First-principles data

[N12] NbTi₂Zn (space group P4/mmm), V(Nb)⁰ defect, calculated in a cell of 32 atoms: density of electronic states g(E) within roughly 0.4 eV on either side of the Fermi level = 1.182 states/eV per atom
[r2SCAN] CoFe₂Pd (space group P4/mmm), Pt(Pd) defect (site 1 of 2), dopant: Pt, 16.7%: density of electronic states g(E) within roughly 0.4 eV on either side of the Fermi level = 0.558 states/eV per atom, spin polarisation of the electronic states near the Fermi level = -58.12 %, net spin magnetization integrated over the cell = 48.98 μ_B, largest local magnetic moment (spin contribution) = 3.221 μ_B
[r2SCAN] Se₆TaTe₂W₃ (space group Pmm2), Bi(Se) defect (site 1 of 3), dopant: Bi, 8.33%: density of electronic states g(E) within roughly 0.4 eV on either side of the Fermi level = 0.410 states/eV per atom
[vdW-DF2] Cu₅S₇Si₂ (space group P1), Ag(Cu) defect (site 3 of 3), 1 out of 10: density of electronic states g(E) within roughly 0.4 eV on either side of the Fermi level = 0.431 states/eV per atom
[PBEsol] Hf₄N₂SZn (space group P6̄m2), V(N)⁰ defect, calculated in a cell of 32 atoms: density of electronic states g(E) within roughly 0.4 eV on either side of the Fermi level = 0.414 states/eV per atom
[PBEsol] Al₂InZr (space group I4̄m2), V(Al)⁰ defect (site 1 of 2), calculated in a cell of 36 atoms: density of electronic states g(E) within roughly 0.4 eV on either side of the Fermi level = 0.462 states/eV per atom
[HSE06] Co4PtNiAl2 (space group C2/m), Ge substituting for Al, 1 in 8: density of electronic states g(E) within roughly 0.4 eV on either side of the Fermi level = 0.247 states/eV per atom, spin polarisation of the electronic states near the Fermi level = 3.61 %, net spin magnetization integrated over the cell = 31.5 μ_B, largest local magnetic moment (spin contribution) = 2.090 μ_B
[r2SCAN] HfIr₆Zr (space group P4/mmm), Ti(Zr) defect, 1 out of 4: density of electronic states g(E) within roughly 0.4 eV on either side of the Fermi level = 0.704 states/eV per atom